| compound | symmetry | theory | unscreened plasma energy of free electrons [eV] | least unscreened plasma energy over polarisations [eV] | lowest plasmon [eV] | plasmonic quality −ε1/ε2 at 633 nm | sunlight absorbed by an opaque piece [%] | daylight through a 10 nm film [%] |
|---|---|---|---|---|---|---|---|---|
| AgAl2Pd | P4/mmm, No. 123 | r2SCAN | 7.35 | 6.94 | 16.10 | 0.11 | 33 | 23 |